Fe2PCl [P4mm], sheet, 2 layers
functional: r²SCAN+rVV10
remark: doubtful
density of electronic states g(E) within roughly 0.2 eV on either side of the Fermi level: 0.597 states/eV per atom

L10 PdNi
functional: EAM (force field)
atomic volume: 13 Å3/atom

HfZr4C2N3 [Cm], neutral N vacancy (site 3 of 3), 30-atom cell, from the pure elements
functional: DFT-r2SCAN
remark: doubtful: it includes the strain energy of another functional's geometry
formation energy E_f: 3.6 eV

monoclinic NiCoTiSi6 [Cm], silver-for-nickel substitution, 1 in every 4 substituted
functional: DFT-r2SCAN
remark: doubtful: it includes the strain energy of another functional's geometry
ΔE_sub: 3.3 eV

Pt2Al3, (10-10) film, about 11 Å thick
functional: DFT-PBEsol
density of electronic states g(E) within roughly 0.2 eV on either side of the Fermi level: 0.287 states/eV per atom

AgNO2 [Imm2], sheet, 1 layer
functional: DFT (LDA)
VBM depth below vacuum: 6.4 eV

tetragonal HgPt2Fe [P4/mmm], (110) face, film thickness 8.1 Å
functional: DFT-PBE
computed E_gap: 0.0 eV

TaTiC2 [P4/mmm]
functional: DFT-PBE
remark: doubtful: it includes the strain energy of another functional's geometry
enthalpy of formation: -0.8 eV per atom

SiGe3H, sheet
functional: vdW-DF
computed smallest direct gap: 0.518 eV

orthorhombic ordered GaP0.4As0.4Sb0.2 [Imm2], (100) face, film thickness 6.0 Å
functional: DFT-PBE
E_vac − E_F: 4.7 eV

Lu2TaNbO8 [P2]
functional: DFT-PBEsol
remark: doubtful: it includes the strain energy of another functional's geometry
mixing energy relative to LuTaO4 and LuNbO4 in the P2/c structure: 9.494 meV/atom

rhombohedral TaSiC2 [R3m], (11-20) face, film thickness 6.4 Å
functional: DFT-PBE
VBM depth below vacuum: 4.2 eV

chalcopyrite CdSnP2 [I-42d], (110) surface, 8.3 Å film
functional: optB88-vdW
VBM depth below vacuum: 5.3 eV

TiMoSe4 [P-6m2]
functional: PBE+D3(BJ)
length of lattice vector a: 3.357 Å
unit-cell parameter c: 12.47 Å

Hf2Pt2Se3STe4, sheet
functional: DFT-PBE
enthalpy of formation: -0.7 eV per atom

BiSbTe3, neutral antisite tellurium on the antimony sublattice in a sheet, periodic cell with 20 atoms
functional: vdW-DF2
remark: doubtful
net spin magnetisation per cell: 0.229 μB
largest local magnetic moment (spin contribution): 0.084 μB

hexagonal GeTe [P63/mmc], (10-10) face, film thickness 7.4 Å
functional: SevenNet-0 (machine-learned potential)
E_surf: 0.2 J/m2

ordered HfVS1.5Se2.5, atomically thin sheet
functional: DFT-r2SCAN
magnetic moment: 0.2 Bohr magnetons per atom

trigonal ordered ScAl0.5Ga1.5As3 [P31m]
functional: DFT-PBEsol
enthalpy of formation: -0.4 eV per atom

cubic PbGe [F-43m], neutral vacancy on the lead sublattice, periodic cell with 32 atoms
functional: optB88-vdW
density of electronic states g(E) within roughly 0.4 eV on either side of the Fermi level: 0.333 states/eV per atom

SnO2, slab cut parallel to the (001) plane, slab thickness of about 8 Å
functional: DFT-PBE
VBM depth below vacuum: 7.2 eV

tetragonal AlLaCaO4 [I4mm], germanium-for-aluminum substitution, 1 in every 5 substituted
functional: DFT-r2SCAN
computed widest DOS gap near the Fermi level E_F: 3.434 eV
computed occupied-unoccupied gap: 0.000 eV

tetragonal SnNiAg2 [P4/nmm], (100) face, film thickness 8.4 Å
functional: DFT-PBEsol
E_surf: 1.1 J/m2

ScAlN2 [C2/m]
functional: DFT-PBE
atomic volume: 10 Å3/atom